Calculated properties

We ran PBEsol on the (0001) face of Ag3Ti2CO2 (R-3m, rhombohedral) and found that its surface energy is 0.22 J m⁻².

We ran r²SCAN+rVV10 on the (13-41) face of nitrogen(III) fluoride (R3m, rhombohedral) and found that its surface energy is 0.08 J m⁻².

We ran r²SCAN+rVV10 on the (100) face of BiRuTa (F-43m, cubic) and found that its surface energy is 2.02 J m⁻².

We ran r²SCAN+rVV10 on the (110) face of chalcopyrite cadmium silicon arsenide (I-42d, tetragonal) and found that its surface energy is 0.76 J m⁻².

We ran r²SCAN+rVV10 on the (10-3) surface of HgZn2Be7Te10 (C2) and found that its surface energy is 0.48 J m⁻².

We ran PBEsol on the (01-15) face of Sc7As4Te3 (R-3m, rhombohedral) and found that its surface energy is 0.98 J m⁻².

We ran r2SCAN on the (0001) face of BiSn2Rh3 (P6/mmm, hexagonal) and found that its surface energy is 1.08 J m⁻².

When the (110) surface of La2YMg2 (I4/mmm) is calculated with PBEsol, the surface energy is 0.90 J m⁻².

When the (210) face of beryllium aluminum oxide (Fd-3m, cubic) is calculated with r2SCAN, the surface energy is 2.06 J m⁻².

We ran r2SCAN on the (502) face of PtCaSi (P2_13, cubic) and found that its surface energy is 1.30 J m⁻².

When the (100) face of AuMg2 (P4/nmm, tetragonal) is calculated with r2SCAN, the surface energy is 0.77 J m⁻².

We ran r2SCAN on the (001) face of IrNb6Si (Pmna, orthorhombic) and found that its surface energy is 2.63 J m⁻².